rVV10 gives C₁₆H₈S₃ (space group P2₁2₁2₁, #19) (remark: doubtful: the cell isn't fully relaxed) a m_e* of 3.46 mₑ.

HSE06+D3 gives C₁₈H₁₄O₂Se₂ (space group P1̄, #2) (remark: doubtful) a m_e* of 1.25 mₑ.

rVV10 gives C₅H₄Br₂OS₂ (space group C2/c, #15) (external pressure of 3 GPa) a m_e* of 0.90 mₑ.

MS-PBEl gives HfO₂ (space group Pbcn, #60) (uniaxially strained by +1.5% along [001]) a m_e* of 0.98 mₑ.

HSE06 predicts that RhC₆N₆H₃ (space group P3̄1m, #162) (-2.4% (0001) biaxial strain) has a m_e* of 2.05 mₑ.

BEEF-vdW predicts that CsLuTe₂ (space group P6₃/mmc, #194) has a m_e* of 0.47 mₑ.

r2SCAN predicts that ordered BaS₀.₂₅Se₀.₇₅ (space group R3̄m, #166) has a m_e* of 0.43 mₑ.

AM05 predicts that Cd₂ZnSSe₂ (space group Cmc2₁, #36) has a m_e* of 0.10 mₑ.

PBEsol gives CsKPdSi2 (space group P-6m2) a m_e* of 0.34 mₑ.

rev-vdW-DF2 predicts that SrClI (space group C2/m, #12) (lattice parameters set to CaClI values) has a m_e* of 0.63 mₑ.

r²SCAN+D3(BJ)-ATM predicts that GeH3F2NOS (space group P-1) (at 0.5 GPa) (remark: doubtful) has a m_e* of 0.79 mₑ.

WC gives Sc₄In₃N₇ (space group I4/mmm, #139) (external pressure of 12 GPa) (remark: doubtful: the gap is so narrow that the bands may be inverted) a m_e* of 0.27 mₑ.

Experimentally, Ga2O3 (β, C2/m) has an electron mass of 0.28 m_e (single crystal, approximate). r2SCAN predicts that Rh2O3(II)-type Ga₂O₃ has a m_e* of 0.23 mₑ.

PBEsol+D3(BJ) gives Cs₂InBr₅ (space group P4/mmm, #123) a m_e* of 0.54 mₑ.

OFR2 predicts that SrLaAgS₂Se (space group Cmcm, #63) has a m_e* of 1.29 mₑ.

HSE06 predicts that Tl₂TeCl₄I₂ (space group I4/m, #87) has a m_e* of 0.84 mₑ.